formula & space group & functional & result & measured \\
\hline
orthorhombic PbS4Sc2 & Pnma, no. 62 & r2SCAN & G-modulus 37.2 GPa; Young modulus 95.6 GPa; Poisson ratio 0.29; density ρ 4.65 g/cc; inverse volume compressibility 73.2 GPa; Ranganathan–Ostoja-Starzewski anisotropy index 0.20 & PbS4Sc2 (orthorhombic): density = 4.711 g/cm³ (X-ray density) \\
orthorhombic CaMoNiO9P2 & Pnma, no. 62 & r2SCAN+U & Ni NQCC (absolute value) 4.82 MHz; highest NQR transition frequency for Ni 2.70 MHz; principal component of the electric field gradient at the molybdenum site -9.37 ×10²¹ V/m²; EFG asymmetry parameter η at the Mo site 0.87; Mo NQCC (absolute value) 4.99 MHz; highest NQR transition frequency for Mo 1.35 MHz & - \\
AgZnGa2 & C2/c & r2SCAN & G-modulus 14.4 GPa; Young modulus 40.4 GPa; Poisson ratio 0.40; density ρ 7.69 g/cc; inverse volume compressibility 61.2 GPa; Ranganathan–Ostoja-Starzewski anisotropy index 15 & - \\
rhombohedral CrV4 & R-3m, no. 166 & r2SCAN & formation energy per atom 0.02 eV/atom & - \\